With r2SCAN, we obtain for intermetallic Mg<sub>3</sub>Ir (space group Pnma) a reflectance at 450 nm of 58 %, a reflectance at 550 nm of 59 %, a reflectance at 633 nm of 59 % and a reflectance at 650 nm of 59 %.